GGA-PBEsol gives Sn4AuNi (space group P4/mmm) a bulk modulus B of 84 GPa.
r²SCAN predicts that MnTa3Mg4N8 (space group R-3m) has a unit-cell edge length a of 6.151 Å and a c lattice constant of 15.22 Å.
GGA-PBEsol gives the Zn2AuPt3(110) surface (space group P4/mmm) (8.0 Å film) a WF of 5.13 eV.
LAK gives the (010) surface of Pb2HgS3 (space group C2/m) (14.8 Å film) a CBM depth below vacuum of 4.04 eV.
HSE gives Ca substituting for Ba in Ba3W2O9 (space group R-3c) (1 in 6) (remark: doubtful: the result may have an error that comes from the set-up or the analysis) an average distance from the impurity site to the 12 nearest atoms of 2.895 Å.
HSE gives an Ag_i^0 center in SnGaAg4 (space group C2/m) (24-atom cell, from the pure elements) (remark: doubtful: it includes the strain energy of another functional's geometry) a formation enthalpy of 0.95 eV.
HISS predicts that the (110) surface of Fe3Pt2Ni (space group P4/mmm) (3.7 Å film) (remark: doubtful: it includes the strain energy of another functional's geometry) has an E_surf of 1.85 J/m².
LDA gives a (010) film of dicesium selenide (Cs2Se) (about 10 Å thick, with K for the outermost Cs) a theoretical energy band gap of 1.69 eV.